r²SCAN+rVV10 run on Al2CTe [I-42d, tetragonal], (103) surface finished: surface energy = 1.29 J/m2
r2SCAN meta-GGA run on tungsten dinitride (WN2) [P6422, hexagonal], (20-21) surface finished: surface energy = 1.45 J/m2
r2SCAN meta-GGA run on Pt2Al [Pnma, orthorhombic], (001) surface finished: surface energy = 1.79 J/m2
r2SCAN meta-GGA run on CuAu-ordered copper indium telluride, (112) surface finished: surface energy = 0.35 J/m2